Computed values

According to r²SCAN, the magnesium copper phosphide MgCu4P3 in P4/mmm has a colour parameter L* of 68, an a* coordinate in CIELAB color space of -2, a CIELAB b* (+ yellow, − blue) of -4 and a CIELAB chroma of 5. At the r²SCAN level, Ba4SrGa5Sn intermetallic in P-6m2 shows a colour parameter L* of 77, an a* coordinate in CIELAB color space of 1, a CIELAB b* (+ yellow, − blue) of 3 and a CIELAB chroma of 3. At the r²SCAN level, the strontium magnesium iridium antimonide Sr2MgIr3Sb4 in P-4m2 shows a colour parameter L* of 67, an a* coordinate in CIELAB color space of 7, a CIELAB b* (+ yellow, − blue) of 13 and a CIELAB chroma of 14. According to r²SCAN, the scandium rhodium antimonide Sc6RhSb2 in P-62m has a colour parameter L* of 67, an a* coordinate in CIELAB color space of 6, a CIELAB b* (+ yellow, − blue) of -2 and a CIELAB chroma of 6.